{"formula": "HfBa₂S₄", "sg": "P2₁/m", "xc": "r2SCAN+rVV10", "bulk modulus [GPa]": 32}
{"formula": "Cu₂Rh₇La₃", "sg": "R-3m", "xc": "r2SCAN meta-GGA", "bulk modulus [GPa]": 151}
{"formula": "Ga₃CuPr", "sg": "I4mm", "xc": "r2SCAN meta-GGA", "bulk modulus [GPa]": 90}
{"formula": "La3Sc2S7", "sg": "Cm", "xc": "r2SCAN meta-GGA", "bulk modulus [GPa]": 78}
{"formula": "Mo₂La₂Ge₂C", "sg": "C2/m", "xc": "r2SCAN meta-GGA", "bulk modulus [GPa]": 109}
{"formula": "TiZnF₆", "sg": "R-3", "xc": "r2SCAN meta-GGA", "bulk modulus [GPa]": 20}
{"formula": "Pd₄Ba₃As₄", "sg": "Pmmm", "xc": "r2SCAN meta-GGA", "bulk modulus [GPa]": 74}
{"formula": "Bi₆InMg₈", "sg": "R-3", "xc": "r2SCAN+rVV10", "bulk modulus [GPa]": 41}
{"formula": "FeV(PO4)2", "sg": "P21/m", "xc": "r2SCAN+U", "bulk modulus [GPa]": 64}
{"formula": "Ga₂Ru₃W", "sg": "P4/mmm", "xc": "r2SCAN meta-GGA", "bulk modulus [GPa]": 248}
{"formula": "Cu2HgSnTe3S", "sg": "Cm", "xc": "r2SCAN+rVV10", "bulk modulus [GPa]": 56}
{"formula": "CoFe₂", "sg": "Cmmm", "xc": "r2SCAN meta-GGA", "bulk modulus [GPa]": 199}
{"formula": "IrHf₂Ge₂", "sg": "P4/mbm", "xc": "r2SCAN meta-GGA", "bulk modulus [GPa]": 180}
{"formula": "La4PtTe2Se", "sg": "P2/m", "xc": "r2SCAN+rVV10", "bulk modulus [GPa]": 62}
{"formula": "Mg4GaGe3", "sg": "Pmm2", "xc": "r2SCAN meta-GGA", "bulk modulus [GPa]": 60}
{"formula": "Ga₆Mg", "sg": "P4/mmm", "xc": "r2SCAN meta-GGA", "bulk modulus [GPa]": 58}
{"formula": "MgLa₂N", "sg": "R3m", "xc": "r2SCAN+rVV10", "bulk modulus [GPa]": 44}
{"formula": "Ti2Pt3Al", "sg": "Cmmm", "xc": "r2SCAN meta-GGA", "bulk modulus [GPa]": 197}
{"formula": "Al₂Ca₄Si₂O₁₁", "sg": "C2", "xc": "r2SCAN meta-GGA", "bulk modulus [GPa]": 153}
{"formula": "Co₃DyB₂", "sg": "P6/mmm", "xc": "r2SCAN meta-GGA", "bulk modulus [GPa]": 210}
{"formula": "Bi₂Se₂S", "sg": "R3m", "xc": "r2SCAN+rVV10", "bulk modulus [GPa]": 34}
{"formula": "RhPtAgO₄", "sg": "Imma", "xc": "r2SCAN meta-GGA", "bulk modulus [GPa]": 167}
{"formula": "Co₆Mo₆C", "sg": "Fd-3m", "xc": "r2SCAN meta-GGA", "bulk modulus [GPa]": 263}
{"formula": "YSc2ZrO", "sg": "P4/mmm", "xc": "r2SCAN meta-GGA", "bulk modulus [GPa]": 78}
{"formula": "RhYCa₂Sr", "sg": "P4/mmm", "xc": "r2SCAN meta-GGA", "bulk modulus [GPa]": 34}
{"formula": "Ga₂MgS₄", "sg": "R-3m", "xc": "r2SCAN+rVV10", "bulk modulus [GPa]": 43}
{"formula": "Al₂CaSi₆O₁₆", "sg": "P1", "xc": "r2SCAN meta-GGA", "bulk modulus [GPa]": 23}
{"formula": "Al₄Ga₂Sr₃", "sg": "C2/m", "xc": "r2SCAN meta-GGA", "bulk modulus [GPa]": 45}
{"formula": "PdNi₄La", "sg": "Cmmm", "xc": "r2SCAN meta-GGA", "bulk modulus [GPa]": 144}
{"formula": "Ir₂Ca₂Ge", "sg": "C2/c", "xc": "r2SCAN meta-GGA", "bulk modulus [GPa]": 100}
{"formula": "CaMo2O(PO4)2", "sg": "Pnma", "xc": "r2SCAN+U", "bulk modulus [GPa]": 98}
{"formula": "Na2BeSe2", "sg": "Ibam", "xc": "r2SCAN meta-GGA", "bulk modulus [GPa]": 34}